NH2/NH-terminated amorphous Si3N4 after structural rearrangement, one impact of a neutral 25 eV Ne atom, at normal incidence, lateral offsets 1.12 Å from N (4.2 Å down from the top) and 0.41 Å from Si (5.2 Å down from the top), surface at 0 K, at F_max on the projectile by r2SCAN (remark: not checked against measurements; one trajectory, not a mean; a learned potential made the glass) → potential energy referenced to the undisturbed surface and a distant projectile 9.98 eV
free sheet of graphene, one impact of a neutral 50 eV Ar atom, incident along the normal, on a line that passes 1.10 Å from C at the top and 1.11 Å from C at the top, slab at 0 K, at the moment of the greatest force on the projectile by RPBE on r2SCAN geometries (remark: not checked against measurements; one trajectory, not a mean) → potential energy referenced to the undisturbed surface and a distant projectile 20.98 eV
adsorbate-free amorphous InGaZnO4, one impact of a neutral 25 eV Ar atom, at normal incidence, lateral offsets 1.57 Å from Ga (1.9 Å down from the top) and 1.76 Å from O (2.2 Å down from the top), surface at 0 K, at F_max on the projectile by r2SCAN+rVV10 on r2SCAN geometries (remark: not checked against measurements; one trajectory, not a mean; a learned potential made the glass) → potential energy referenced to the undisturbed surface and a distant projectile 4.93 eV
Si(100)-(2×1), with one H on each dimer atom, after adding 5.1 HCl per nm², one impact of a neutral 25 eV Ar atom, 0° incidence (along the normal), aimed 0.1 Å from the top Si atom, passing an Cl 1.1 Å above the top at 1.65 Å and an Si at the top at 0.10 Å, slab temperature 0 K, at the time the force on the projectile peaks by r2SCAN (remark: not checked against measurements; one trajectory, not a mean) → potential energy referenced to the undisturbed surface and a distant projectile 13.26 eV
clean Si0.5Ge0.5(100)-p(2×2) surface with buckled dimers, one impact of a neutral 35 eV Ar atom, incident along the normal, aimed at a point 0.1 Å from the highest Si atom, on a line that passes 0.10 Å from Si 0.9 Å below the top and 1.97 Å from Ge 3.1 Å below the top, slab at 0 K, at the moment of the greatest force on the projectile by PBEsol on r2SCAN geometries (remark: not checked against measurements; one trajectory, not a mean) → potential energy referenced to the undisturbed surface and a distant projectile 16.28 eV
freestanding monolayer h-BN, one impact of a neutral 15 eV Ar atom, incident along the normal, on a line that passes 0.71 Å from B at the top and 0.73 Å from N at the top, slab at 0 K, at the moment of the greatest force on the projectile by r2SCAN (remark: not checked against measurements; one trajectory, not a mean) → potential energy referenced to the undisturbed surface and a distant projectile 7.36 eV
a-SiO2 with F (reconstructed), one impact of a neutral 5 eV O atom, at normal incidence, lateral offsets 0.56 Å from F (1.4 Å down from the top) and 0.92 Å from Si (2.3 Å down from the top), surface at 0 K, at F_max on the projectile by PBEsol on r2SCAN geometries (remark: not checked against measurements; one trajectory, not a mean; a learned potential made the glass) → potential energy referenced to the undisturbed surface and a distant projectile 2.58 eV